DFT results

We ran TASK on r²SCAN geometries on 4H-SiC (P63mc) with O on 6.25% of the Si sites (3.0×10²¹ cm⁻³) (periodic array of neutral dopants, site beside 4 C (quasi-cubic), at the undoped r2SCAN lattice, site symmetry m, no spin-orbit coupling) (remark: not checked against measurements; the structure may be peculiar to so small a cell; another form is close in energy, and other methods may prefer it; the valence band edge is ill-defined) and found that its calculated mean energy of the O p level in the gap above the valence band edge is 0.23 eV, its calculated O p in-gap band minimum above the valence-band edge is -0.04 eV, its calculated top of the O p level in the gap, above the valence band edge is 0.58 eV, its electron filling of the oxygen p level in the bandgap is 100 % and its fraction of the O p level in the band gap residing on O is 35 %.